DFT results

crystal & space group & system & method & remark & result \\
\hline
titanium tantalum niobium nitride TiTaNb$_4$N$_6$ & P3m1 & - & DFT-PBEsol & - & density of states within about 0.4 eV of the Fermi level 0.289 states/eV per atom \\
hexagonal WMo₂ReS₈ & P6̄m2 & - & GFN1-xTB (tight binding) & doubtful: it relaxed to a cell whose proportions differ from the given one's by over 8% & density of states within about 0.4 eV of the Fermi level 0.206 states/eV per atom \\
zirconium titanium tin sulfide ZrTiSn$_2$S$_8$ & P2/m & -0.8% biaxial strain in the (001) plane & DFT (LDA) & - & density of states within about 0.4 eV of the Fermi level 0.192 states/eV per atom \\
Ti-Ta-Nb-Co compound TiTaNb$_2$Co$_8$ & R3m & -1.5% biaxial strain in the (0001) plane & DFT-PBEsol & - & density of states within about 0.4 eV of the Fermi level 1.407 states/eV per atom; energy relative to the unstrained cell 9.272 meV/atom; mean in-plane stress, positive in tension -8.109 GPa \\
Ga$_5$AlN$_5$P & P3m1 & at 16 GPa & r2SCAN+D3(BJ) & - & density of states within about 0.4 eV of the Fermi level 0.050 states/eV per atom \\
Ti8C5 & R-3m & at 8 GPa & DFT-PBE & - & density of states within about 0.4 eV of the Fermi level 0.491 states/eV per atom \\
Ti-Nb-Co compound TiNbCo$_4$ & R$\bar{3}$m & +2.25% shear strain between [1-100] and [0001] & DFT-r2SCAN & - & density of states within about 0.4 eV of the Fermi level 1.328 states/eV per atom; energy relative to the unstrained cell 2.131 meV/atom; shear stress 2.475 GPa \\
CoZn3 & P42/mnm & - & DFT-PBEsol & - & density of states within about 0.4 eV of the Fermi level 0.399 states/eV per atom; spin polarisation near the Fermi level 3.23 %; largest spin moment on one atom 0.126 μB \\